Simulation summary

r²SCAN predicts that Lu2Pt2O7(331) surface (Fd-3m, cubic) (remark: may be polar) has an E_surf of 2.01 J/m2.
r²SCAN gives Ba23HgSb8(BO3)8(11-20) surface (P3m1, trigonal) an E_surf of 0.77 J/m2.
r²SCAN predicts that HoAl3(0001) surface (P63/mmc, hexagonal) has an E_surf of 1.43 J/m2.
r2SCAN+rVV10 gives the (10-2) surface of CuC12As4N12F31 (P1) (remark: perhaps lowered by a distortion) an E_surf of 0.10 J/m2.
r²SCAN predicts that the (110) surface of NiP (Cmc21) (no spin) (remark: perhaps lowered by a distortion) has an E_surf of 1.10 J/m2.
r²SCAN gives Hf3Re2N(211) surface (P4132, cubic) an E_surf of 2.47 J/m2.
PBEsol gives the (221) surface of ZrZn2Al (P4/mmm) an E_surf of 1.96 J/m2.
r2SCAN+rVV10 gives CdSnBi2(211) surface (I-42d, tetragonal) an E_surf of 0.44 J/m2.
r2SCAN+rVV10 predicts that Sc5Ti3N8(01-12) surface (R-3m, rhombohedral) has an E_surf of 1.68 J/m2.
r²SCAN predicts that Sr12RuGe3H6O4(301) surface (Im-3, cubic) (remark: may be polar) has an E_surf of 0.88 J/m2.
r²SCAN gives YbGa7Al7SiAs16(100) surface (C2, monoclinic) an E_surf of 0.73 J/m2.
r²SCAN gives ScTiFe4Ge2(110) surface (P4/mmm, tetragonal) an E_surf of 1.74 J/m2.